Simulation summary

* transition state of the gas-phase ligand exchange Ni(CH2CHCH2)Cp + Al(CH3)3 → Ni(CH3)Cp + Al(CH2CHCH2)(CH3)2, step 1 of the 2-step singlet mechanism: ωB97X-D3(BJ) (remark: spin-contaminated) magnitude of the imaginary frequency 146 cm-1, Ni-Al distance (additional bond between the two reactants) 2.63 Å, Ni-Al Mayer bond order (additional bond between the two reactants) 0.18, total Hirshfeld charge on the first reactant's atoms 0.23 e, magnitude of the net spin population on the first reactant's atoms 0.01
* C at the coincidence interface of Cu(111) with two sheets of graphene, substituting for Cu 2.0 Å from the interface plane, one solute atom per 0.66 nm², matched at 12:13 surface cells, rotated by 16.1°, graphene strained by -1.5% and -1.5%: r²SCAN+rVV10 (remark: not checked against measurements; an idealized interface, with no sites tried inside the graphene) segregation energy from an interstitial site in bulk Cu (negative if bound) 0.41 eV
* a-HfO2 with a surface OH coverage of 6.7 per nm², reaction O-H* + HfCl4 → O-HfCl3* + HCl at a full inhibitor layer of ethanol (bound by EtOH + OH* → C2H5O* + H2O; 5.9 per nm²), less one molecule per cell,, in-plane cell area 1.19 nm²: r²SCAN+rVV10 (remark: not checked against measurements; one patch of a glass that a learned potential made) transition-state energy (relative to the separated reactants) 0.42 eV, activation barrier (from the adsorbed state) 1.00 eV, shift of the transition-state energy by the inhibitor (inhibited less uninhibited surface, each at its best site) 2.06 eV, reaction energy (from the separated reactants to the adsorbed products) 0.41 eV, reaction energy (from the separated reactants to the separated products) 0.57 eV
* reaction RuF5(g) + 5/2 chd(g) → Ru(s) + 5/2 C6H6(g) + 5 HF(g), chd: 1,3-cyclohexadiene: rev-vdW-DF2 (remark: this method missed its lab check, putting depositions too far uphill) electronic reaction energy -4.87 eV, reaction free energy with each gas at 1 bar (200 °C) -7.38 eV, reaction free energy with each gas at 1 bar (300 °C) -7.86 eV, reaction free energy with each gas at 1 bar (400 °C) -8.36 eV
* gaseous WH2F3, name: trifluorodihydridotungsten: PBE0-D3(BJ)//ωB97X-D3(BJ) (remark: not checked against measurements) vertical ionization energy 8.97 eV, adiabatic ionization energy 8.58 eV, vertical electron affinity 0.85 eV
* gaseous BH(CO), name: carbonylhydridoboron: ωB97X-D3(BJ) Hirshfeld charge on the B atom 0.11 e, Hirshfeld charge on the H atom -0.01 e, Hirshfeld charge on the carbonyl ligand -0.10 e, Hirshfeld spin population on the B atom 0.97, Hirshfeld spin population on the H atom 0.04, Hirshfeld spin population on the carbonyl ligand 0.98
* Ir(111) (clean surface), C atom (bonded to 3 H and Ga; C-Ga 1.95 Å; one of 2 alike) of intact adsorbed GaMe3, areal coverage of 0.98 per square nanometer: r²SCAN ΔSCF on r²SCAN+rVV10 geometries (remark: not checked against measurements; at best metastable, as a reacted form is lower) core-level C 1s binding-energy shift (relative to C bonded to 3 H and Ga in gaseous GaMe3, after adding the adsorbate-free surface's work function) -0.55 eV, initial-state part of the C 1s shift (relative to C bonded to 3 H and Ga in gaseous GaMe3, after adding the adsorbate-free surface's work function) 1.19 eV, final-state (screening) part of the C 1s shift (relative to C bonded to 3 H and Ga in gaseous GaMe3, after adding the adsorbate-free surface's work function) -1.74 eV
* amorphous InGaZnO4 of low density (5.53 g/cm³), Zn atom (bonded to 4 O; 2.35 Å from the defect) at interstitial H (charge -1; as a hydroxyl; nearest metals Ga at 2.3 Å, Zn at 2.4 Å, Zn at 2.7 Å, Ga at 2.8 Å and In at 2.9 Å): r²SCAN (remark: not checked against measurements; a learned potential made the glass; metals trap two of the electrons, and in HSE06 such forms are almost never as stable as charge +1; without the cell's charged background, about 0.2 eV higher per unit of positive charge; with the core hole its sign may differ) initial-state Zn 1s binding-energy shift (relative to its element's mean in the defect-free film) 0.21 eV, initial-state Zn 1s binding-energy shift (relative to the same atom without the defect) -0.16 eV
* the gas-phase reaction Ir(hfac)(C2H4)2 + H2 → IrH(C2H4)2 + Hhfac, hfac: hexafluoroacetylacetonato: ωB97M-V//PBE0-D3(BJ) (remark: not checked against measurements) reaction enthalpy at 298 K 151.0 kJ/mol, Gibbs energy of reaction at 298 K and 1 bar 122 kJ/mol, Gibbs energy of reaction at 500 K and 1 bar 101 kJ/mol, Gibbs energy of reaction at 700 K and 1 bar 81 kJ/mol
* Si(110) surface with all other sites capped by H, band of the antisymmetric deformation of SiH3 bonded to Si (2 modes per cell) at the reacting site after the step Si2H6(g) → Si2H5* + H* (at two bonded surface atoms (bare Ge and bare Ge)), 1.3 nm² per periodic cell: r²SCAN+rVV10 (remark: the product may have lower forms) harmonic wavenumber of the band's lowest mode 939 cm-1, harmonic wavenumber of the band's highest mode 950 cm-1, harmonic wavenumber (as seen by a field normal to the surface) 939 cm-1, harmonic wavenumber (as seen by a field parallel to the surface) 947 cm-1
* monoclinic gallium oxide, W incorporated on the Ga sublattice (WGa), Wyckoff position 4i, 6-fold coordinated by O, average bond length 2.00 Å: r²SCAN with HSE06 band edges (remark: an unsure finite-size correction) zero phonon line (electron capture at charge +3) 2.33 eV, relaxation energy (electron capture at charge +3) 0.97 eV, mean phonon energy (electron capture at charge +3) 79 meV, lower bound on the Huang Rhys factor (electron capture at charge +3) 12.2, classical barrier to nonradiative capture (electron capture at charge +3) 0.48 eV, emission width at 300 K (electron capture at charge +3) 0.68 eV
* reaction Ni(acac)2* → Ni(acac)* + acac* on Ni/Si-terminated NiSi(111), acac: acetylacetonate: rev-vdW-DF2 (remark: this method puts whole depositions too far uphill; an adsorbed state has a lower form, perhaps behind a barrier) reaction energy (each species adsorbed separately) -2.69 eV
* solid Ta(C2H6NO)2(NMe2)3 (C2H6NO has SMILES CN(C)[O-]), molecular crystal, space group P21/c, Z = 4 in the primitive cell: r²SCAN+rVV10//rev-vdW-DF2 (remark: the same calculation in rev-vdW-DF2 missed its lab check on differences between like compounds) static sublimation energy (no vibrations) 113.0 kJ/mol, sublimation enthalpy at 298 K (estimated as the static energy minus 2RT) 108.0 kJ/mol
* Ga and La co-doped wurtzite AlN (12.5% and 12.5% of cation sites, respectively), stress-free, Al36Ga6La6N48 SQS supercell, one configuration: r²SCAN+rVV10 mean Born effective charge of Al (perpendicular to c) 2.60 e, mean Born effective charge of Al (along c) 2.74 e, mean Born effective charge of La (perpendicular to c) 3.85 e, mean Born effective charge of La (along c) 3.84 e, mean Born effective charge of Ga (perpendicular to c) 2.63 e, mean Born effective charge of Ga (along c) 2.85 e
* Al atom occupying an Zr site in amorphous Cu50Zr50, unweighted average over sites: RPBE on r²SCAN geometries (remark: not checked against measurements; a learned potential made the glass; only 1 site gave a value) substitution energy (against bulk Al and bulk Zr) -0.42 eV
* the reactant complex of the gas-phase ligand exchange Rh(CH2CHCH2)(CO)2 + BH3 → RhH(CO)2 + BH2CH2CHCH2, singlet: r²SCAN-D4//ωB97X-D3(BJ) (remark: not checked against measurements) enthalpy at 298 K relative to the separated reactants -56.9 kJ/mol
* atomic Cl adsorbed on Si-terminated NiSi2(111) precovered with 3.3 (EtCp) per nm², 1.54 nm² cell: rev-vdW-DF2 (remark: this method missed its lab check on clean surfaces; the layer rearranges into a lower form than its reference; the search may have missed a lower arrangement of the layer; the clean surface's cell may differ in width) change in adsorption energy from the clean surface (positive if weaker) 0.36 eV
* α-alumina, Al self-interstitial (Al(i)), charge -1, atom: O with 4 Al at 1.82 to 1.95 Å and 2 O at 2.32 to 2.38 Å, 1.9 Å from the defect: HSE06 ΔSCF on r²SCAN geometries (remark: such values missed their lab check) core-level O 1s binding-energy shift (relative to the perfect crystal) -1.38 eV
* hydroxylated bixbyite Y2O3(111) (3.1 bridging OH/nm²) after adsorption of 3.1 HF/nm², removal of one surface atom as H2O(g), 1.94 nm² slab cell: HSE06//r²SCAN+rVV10 (remark: not checked against measurements; a rebuilt layer, which a real surface needn't reach; an upper bound) removal energy (at the easiest site found, with any ligands taken from the surface) 1.25 eV
* Br loss from MoO2Br2* to give MoO2Br* and Br* on the Si-terminated (10-11) facet of hexagonal-phase MoSi2: harmonic transition-state theory on optB88-vdW//rev-vdW-DF2 (remark: the same calculation in rev-vdW-DF2 missed its lab check on barriers; the surface itself rearranges) log10 of the backward rate constant in s⁻¹ (300 °C, per site at unit coverages) 7.3
* scission of CHNH2* into CNH2* and H* on the (011) face of PtSi terminated by Si (axes b < a < c): r²SCAN+rVV10//rev-vdW-DF2 (remark: the same calculation in rev-vdW-DF2 missed its lab check) activation barrier from the adsorbed reactant 1.73 eV
* In-Ga-Zn oxide (amorphous, 3:1:2 metal atomic ratio), Zn atom (bonded to 4 O; to 5 O without the defect; 2.63 Å from the defect) at an O vacancy (charge +2; the missing O was bonded to 1 In, 1 Ga and 2 Zn; nearest metals Zn at 2.6 Å, Zn at 2.9 Å, Ga at 3.1 Å, In at 3.1 Å and In at 3.4 Å): r²SCAN (remark: not checked against measurements; a learned potential made the glass; includes a lasting rearrangement of the glass; without the cell's charged background, about 0.2 eV higher per unit of positive charge; with the core hole its sign may differ) initial-state Zn 1s binding-energy shift (relative to its element's mean in the defect-free film) -0.15 eV, initial-state Zn 1s binding-energy shift (relative to the same atom without the defect) -0.02 eV
* Si substituting for Al at the coincidence interface of Al-terminated θ-CuAl2(001) with O-terminated α-quartz SiO2(0001), substituting on the most compressed Al site, one solute atom per 1.08 nm², matched at 3:5 surface cells, rotated by 15°, SiO2 strained by 3.5% and -0.4%: r²SCAN (remark: not checked against measurements; an idealized interface, with no sites tried inside the SiO2; the partner has distorted) segregation energy from a substitutional site in bulk CuAl2 (negative if bound) 0.05 eV
* Mo [Im-3m], free-standing 0.67 nm thick (110) film, 3 atomic layers, with 7.1 Cl atoms/nm² adsorbed in an ordered layer on the top face: r²SCAN density of states at the Fermi level (per atom of the conductor) 0.941 states/(eV atom)
* RuAl [Pm-3m], jump of one host Ru atom into a neighboring Ru vacancy, 2.98 Å jump with fractional vector 1, 0, 0: r²SCAN + a wind-force scattering model (remark: this method missed its lab check; its sign is often wrong in transition metals) electron-wind coefficient K, the wind's effective charge times the resistivity (negative if pushed along the electron flow) (current along the jump) -137 μΩ cm
* Al3Ni2 [P-3m1, no. 164], W in an interstitial position (W(i)): r²SCAN + defect scattering theory (remark: not checked against measurements) residual resistivity in the dilute limit (averaged over directions) 48.0 μΩ cm per at.%, residual resistivity in the dilute limit (along a) 34.7 μΩ cm per at.%, residual resistivity in the dilute limit (along c) 74.6 μΩ cm per at.%
* clean (100) surface of TiN, reaction Mo(PhEt)2 → Mo(PhEt)* + PhEt* (Mo(PhEt)2 = bis(ethylbenzene)molybdenum) at a full inhibitor layer of acetylacetone (enol) (bound by Hacac → C5H7O2* + ½ H2; 3.4 per nm²), less one molecule per cell,, in-plane cell area 1.78 nm²: r²SCAN+rVV10 (remark: not checked against measurements; from a constrained structure, not a true saddle) transition-state energy (relative to the separated reactants) 4.69 eV, shift of the transition-state energy by the inhibitor (inhibited less uninhibited surface, each at its best site) 4.72 eV
* solid C6H20N4Si (SMILES CN(C)N[Si](C)(C)NN(C)C), molecular crystal, space group P-1, 2 formula units per primitive cell: rev-vdW-DF2 (remark: this method missed its lab check on differences between like compounds; this functional's sublimation energies depend on the pseudopotentials) static sublimation energy (no vibrations) 93.7 kJ/mol, sublimation enthalpy at 298 K 87.0 kJ/mol, energy to separate the crystal into unrelaxed molecules 100.4 kJ/mol, energy change of a free molecule on relaxing from its shape in the crystal -6.7 kJ/mol
* NaCl-type AlN with 8.33% Zn and 4.17% V substitution on the cation sublattice, stress-free, Al42Zn4V2N48 SQS supercell, one configuration: HSE06 on r²SCAN+rVV10 geometries (remark: not checked against measurements) highest filled level relative to the wurtzite phase's (aligned at the anions) 0.79 eV, lowest empty level relative to the wurtzite phase's (aligned at the anions) -0.67 eV
* tetragonal P42/nmc HfO2 with Gd substituting 6.25% of the cation sites and charge-compensating vacancies on 1.56% of the O sites, stress-free, Hf30Gd2O63 SQS supercell, one configuration: HSE06 (remark: not checked against measurements; the tetragonal cell is distorted, and is tetragonal only on average; 4f levels left out) calculated band gap (counting any defect levels) 6.00 eV
* AlN(10-10) (initially clean) + 3.2 HBr(ads) per nm², 0.93 nm² slab cell: HSE06//r²SCAN+rVV10 highest occupied level of the slab's upper half (relative to vacuum) -7.28 eV, lowest unoccupied level of the slab's upper half (relative to vacuum) -2.92 eV
* gaseous c-Si6H12⁺, doublet, cation of: cyclohexasilane: ωB97X-D3(BJ) shortest Si-H bond length 1.478 Å, longest Si-H bond length 1.488 Å, shortest Si-Si bond length 2.337 Å, longest Si-Si bond length 2.427 Å